Calculated properties

Compound & Symmetry & expt. & Functional & Result \\
\hline
NaTlCu12Al16Th2O48 & F23 & - & DFT (r2SCAN) & density ρ 6.05 g/cm3; ΔE vs. competing phases 25 meV per atom; cohesive energy E$_{c}$ 5.44 eV atom⁻¹ \\
TiFeCuSb & F$\bar{4}$3m, #216 & - & DFT (r2SCAN) & density ρ 8.21 g/cm3; cohesive energy E$_{c}$ 3.97 eV atom⁻¹; DOS(E$_{F}$) 0.312 per eV per atom \\
Ge$_{11}$Sb & P$\bar{4}$m2, #115 & - & r²SCAN+rVV10 & density ρ 5.33 g/cm3; ΔE vs. competing phases 97 meV per atom; cohesive energy E$_{c}$ 3.86 eV atom⁻¹; DOS(E$_{F}$) 0.32 per eV per atom \\
Rh$_{3}$Hg$_{2}$P & P4$_{1}$32, #213 & - & DFT-PBEsol & density ρ 13.24 g/cm3; ΔE vs. competing phases 142 meV per atom; DOS(E$_{F}$) 0.28 per eV per atom \\
Sn$_{2}$TeI$_{2}$ & Pnma, #62 & - & r²SCAN+rVV10 & density ρ 5.48 g/cm3; ΔE vs. competing phases 25 meV per atom; cohesive energy E$_{c}$ 2.84 eV atom⁻¹ \\
antiperovskite Y$_{3}$SnC & - & - & r²SCAN+rVV10 & density ρ 5.71 g/cm3; cohesive energy E$_{c}$ 5.65 eV atom⁻¹; DOS(E$_{F}$) 0.432 per eV per atom \\
LiTa2O4N & Cmcm & - & DFT (r2SCAN) & density ρ 7.45 g/cm3; ΔE vs. competing phases 73 meV per atom; cohesive energy E$_{c}$ 6.76 eV atom⁻¹ \\
NiTi$_{7}$V$_{7}$O$_{24}$(PO$_{4}$) & P1, #1 & - & r²SCAN+U & density ρ 3.83 g/cm3; ΔE vs. competing phases 84 meV per atom \\
TcSi$_{15}$N$_{32}$ & R$\bar{3}$, #148 & - & PBE0 & density ρ 4.54 g/cm3 \\
Cu$_{2}$Se & P$\bar{1}$, #2 & Cu2Se (phase not stated): density 6.75 g/cm³ (303 K), cohesive energy 3.34 eV per atom (heats of formation) & DFT (r2SCAN) & density ρ 6.88 g/cm3; ΔE vs. competing phases 40 meV per atom; cohesive energy E$_{c}$ 3.56 eV atom⁻¹ \\
AlZr$_{3}$Si$_{2}$Te$_{3}$ & Pmmn, #59 & - & r²SCAN+rVV10 & density ρ 6.38 g/cm3; ΔE vs. competing phases 57 meV per atom; cohesive energy E$_{c}$ 5.16 eV atom⁻¹; DOS(E$_{F}$) 0.38 per eV per atom \\
InAlTeO$_{6}$ & P$\bar{3}$1c, #163 & - & r²SCAN+rVV10 & density ρ 6.15 g/cm3; ΔE vs. competing phases 13 meV per atom; cohesive energy E$_{c}$ 4.93 eV atom⁻¹ \\
Pb$_{2}$LaCl$_{2}$F$_{5}$ & Cmcm, #63 & - & r²SCAN+rVV10 & density ρ 7.05 g/cm3; ΔE vs. competing phases 58 meV per atom; cohesive energy E$_{c}$ 4.77 eV atom⁻¹ \\
PdAuRe$_{2}$N$_{4}$ & Pmmm, #47 & - & DFT (r2SCAN) & density ρ 10.62 g/cm3; ΔE vs. competing phases 340 meV per atom; cohesive energy E$_{c}$ 4.99 eV atom⁻¹; DOS(E$_{F}$) 0.24 per eV per atom \\
MnAl30GeO48 & P1 & - & DFT (r2SCAN) & density ρ 4.20 g/cm3; ΔE vs. competing phases 114 meV per atom; cohesive energy E$_{c}$ 6.25 eV atom⁻¹ \\
Cd2Ta2O7 & Fd-3m & - & r²SCAN+U & density ρ 8.27 g/cm3; ΔE vs. competing phases -24 meV per atom \\
Ni$_{9}$Al$_{6}$Si$_{10}$ & R3m, #160 & - & DFT (r2SCAN) & density ρ 4.92 g/cm3; ΔE vs. competing phases 25 meV per atom; cohesive energy E$_{c}$ 4.90 eV atom⁻¹; DOS(E$_{F}$) 0.17 per eV per atom \\
CdBeS2 & Pna21 & - & r²SCAN+rVV10 & density ρ 4.07 g/cm3; ΔE vs. competing phases 24 meV per atom; cohesive energy E$_{c}$ 3.82 eV atom⁻¹ \\
ilmenite-type MgSnO$_{3}$ & - & - & r²SCAN+rVV10 & density ρ 5.67 g/cm3; ΔE vs. competing phases 5 meV per atom; cohesive energy E$_{c}$ 5.14 eV atom⁻¹ \\
Cu2CdGaO4 & I-42m, tetragonal & - & DFT (r2SCAN) & density ρ 6.86 g/cm3; ΔE vs. competing phases 111 meV per atom; cohesive energy E$_{c}$ 4.01 eV atom⁻¹; DOS(E$_{F}$) 0.17 per eV per atom \\
Sr$_{2}$Ca$_{2}$Ge$_{2}$S$_{3}$ & R$\bar{3}$m, #166 & - & r²SCAN+rVV10 & density ρ 3.66 g/cm3; ΔE vs. competing phases 29 meV per atom; cohesive energy E$_{c}$ 4.68 eV atom⁻¹ \\
K$_{5}$Pa$_{4}$Ir$_{12}$Si$_{12}$ & Cmmm, #65 & - & r²SCAN+rVV10 & density ρ 8.16 g/cm3; ΔE vs. competing phases 53 meV per atom; cohesive energy E$_{c}$ 6.26 eV atom⁻¹; DOS(E$_{F}$) 0.52 per eV per atom \\
Nb$_{2}$InB$_{3}$ & Cmmm, #65 & - & DFT (r2SCAN) & density ρ 7.28 g/cm3; cohesive energy E$_{c}$ 6.28 eV atom⁻¹; DOS(E$_{F}$) 0.256 per eV per atom \\
Cs$_{2}$Zr$_{9}$Ru$_{12}$Al$_{5}$As$_{2}$ & P$\bar{4}$m2, #115 & - & DFT (r2SCAN) & density ρ 7.44 g/cm3; ΔE vs. competing phases 57 meV per atom; cohesive energy E$_{c}$ 5.78 eV atom⁻¹; DOS(E$_{F}$) 0.66 per eV per atom \\
Ta$_{6}$B$_{4}$C$_{5}$ & C2/m, #12 & - & DFT (r2SCAN) & density ρ 12.98 g/cm3; ΔE vs. competing phases 127 meV per atom; cohesive energy E$_{c}$ 7.92 eV atom⁻¹; DOS(E$_{F}$) 0.27 per eV per atom \\
ThAgPO & C2/m, #12 & - & DFT (r2SCAN) & density ρ 8.85 g/cm3; ΔE vs. competing phases 102 meV per atom; cohesive energy E$_{c}$ 5.72 eV atom⁻¹ \\
Rh$_{4}$Hf$_{3}$Te$_{4}$ & P$\bar{4}$3m, #215 & - & DFT (r2SCAN) & density ρ 9.86 g/cm3; ΔE vs. competing phases -15 meV per atom; cohesive energy E$_{c}$ 5.43 eV atom⁻¹ \\
TeO3 & Cmcm & TeO3 (R-3c): density 5.07 g/cm³ & DFT (r2SCAN) & density ρ 5.49 g/cm3; ΔE vs. competing phases 24 meV per atom; cohesive energy E$_{c}$ 3.61 eV atom⁻¹ \\
NdMg$_{5}$Ni & Cmcm, #63 & - & DFT (r2SCAN) & density ρ 3.52 g/cm3; ΔE vs. competing phases 7 meV per atom; DOS(E$_{F}$) 0.40 per eV per atom \\
RbPaF$_{6}$ & Cmme, #67 & - & r²SCAN+rVV10 & density ρ 5.12 g/cm3; ΔE vs. competing phases -39 meV per atom; cohesive energy E$_{c}$ 5.54 eV atom⁻¹ \\
K2NaSrCaY3Mn4O16 & P1 & - & DFT (r2SCAN) & density ρ 4.71 g/cm3; ΔE vs. competing phases 34 meV per atom; cohesive energy E$_{c}$ 5.46 eV atom⁻¹ \\
BiZr$_{3}$N$_{2}$ & P6$_{3}$/mmc, #194 & - & DFT (r2SCAN) & density ρ 8.86 g/cm3; ΔE vs. competing phases 159 meV per atom; cohesive energy E$_{c}$ 6.12 eV atom⁻¹; DOS(E$_{F}$) 0.38 per eV per atom \\